DFT results

Q: What does r2SCAN meta-GGA give for La2Ir3AuSn4 [P-4m2]?
A: The lightness (L*) is 73, the colour parameter a* is 0.00, the color parameter b* is 5 and the C* value in CIELAB color space is 5.

Q: What does r2SCAN meta-GGA give for Y3Rh8Pt [R-3m]?
A: The lightness (L*) is 84, the colour parameter a* is 2, the color parameter b* is 3 and the C* value in CIELAB color space is 3.

Task: estimate the r2SCAN meta-GGA result for Ni4PtSn [P6/mmm].
Answer: lightness (L*) 82, colour parameter a* 1, color parameter b* 2 and C* value in CIELAB color space 2

Q: What does r2SCAN meta-GGA give for La3Mg3Pd2Pt [P-62m]?
A: The lightness (L*) is 80, the colour parameter a* is 0.00, the color parameter b* is 15 and the C* value in CIELAB color space is 15.

Task: estimate the r2SCAN meta-GGA result for Ti6Ge2Si [P-62m].
Answer: lightness (L*) 73, colour parameter a* 8, color parameter b* 2 and C* value in CIELAB color space 9

Task: estimate the r²SCAN+rVV10 result for Y6Sn2BiSe3 [C2/m].
Answer: lightness (L*) 68, colour parameter a* 0.00, color parameter b* 0.00 and C* value in CIELAB color space 0.00

Q: What does r2SCAN meta-GGA give for Hf11Ga10 [I4/mmm]?
A: The lightness (L*) is 78, the colour parameter a* is -1, the color parameter b* is 6 and the C* value in CIELAB color space is 6.

Q: What does r2SCAN meta-GGA give for La8PdAl2 [C2/m]?
A: The lightness (L*) is 84, the colour parameter a* is 0.00, the color parameter b* is 1 and the C* value in CIELAB color space is 1.

Task: estimate the r2SCAN meta-GGA result for Nb3Mo2Rh [Cmmm].
Answer: lightness (L*) 85, colour parameter a* 1, color parameter b* 6 and C* value in CIELAB color space 6

Task: estimate the r²SCAN+rVV10 result for BaPtSb [P63/mmc].
Answer: lightness (L*) 74, colour parameter a* -1, color parameter b* 11 and C* value in CIELAB color space 11

Task: estimate the r2SCAN meta-GGA result for CaGa2 [P63/mmc].
Answer: lightness (L*) 87, colour parameter a* -3, color parameter b* 4 and C* value in CIELAB color space 5

Task: estimate the r2SCAN meta-GGA result for La2NiAl7 [I41md].
Answer: lightness (L*) 80, colour parameter a* 2, color parameter b* 0.00 and C* value in CIELAB color space 2

Task: estimate the r2SCAN meta-GGA result for NbV2W [Fm-3m].
Answer: lightness (L*) 80, colour parameter a* -1, color parameter b* 1 and C* value in CIELAB color space 1

Q: What does r2SCAN meta-GGA give for La2RhPtZn4 [Amm2]?
A: The lightness (L*) is 77, the colour parameter a* is -2, the color parameter b* is -2 and the C* value in CIELAB color space is 3.

Q: What does r2SCAN meta-GGA give for YCoRh2B [P4/mmm]?
A: The lightness (L*) is 81, the colour parameter a* is -4, the color parameter b* is 2 and the C* value in CIELAB color space is 4.

Task: estimate the r2SCAN meta-GGA result for TlAgHgF6 [P42nm].
Answer: lightness (L*) 35, colour parameter a* 4, color parameter b* 0.00 and C* value in CIELAB color space 4

Q: What does r2SCAN meta-GGA give for La2Pd3AgAl4 [P-4m2]?
A: The lightness (L*) is 81, the colour parameter a* is 3, the color parameter b* is 5 and the C* value in CIELAB color space is 5.

Q: What does r2SCAN meta-GGA give for Ca2Zn4AlSi3 [P-4m2]?
A: The lightness (L*) is 76, the colour parameter a* is 0.00, the color parameter b* is -6 and the C* value in CIELAB color space is 6.

Q: What does r²SCAN+rVV10 give for Pd3IrTe8 [C2/m]?
A: The lightness (L*) is 85, the colour parameter a* is -1, the color parameter b* is 3 and the C* value in CIELAB color space is 3.

Q: What does r2SCAN meta-GGA give for La2YMg5 [I4/mmm]?
A: The lightness (L*) is 83, the colour parameter a* is -4, the color parameter b* is 3 and the C* value in CIELAB color space is 5.

Q: What does r2SCAN meta-GGA give for YScFe4 [F-43m]?
A: The lightness (L*) is 81, the colour parameter a* is 1, the color parameter b* is 7 and the C* value in CIELAB color space is 7.

Q: What does r2SCAN meta-GGA give for CuAl [Cm]?
A: The lightness (L*) is 87, the colour parameter a* is -1, the color parameter b* is -1 and the C* value in CIELAB color space is 1.

Task: estimate the r2SCAN meta-GGA result for YNi2P2 [I4/mmm].
Answer: lightness (L*) 72, colour parameter a* 1, color parameter b* 0.00 and C* value in CIELAB color space 1

Task: estimate the r2SCAN meta-GGA result for Y2IrGa3 [Cm].
Answer: lightness (L*) 76, colour parameter a* 3, color parameter b* 4 and C* value in CIELAB color space 5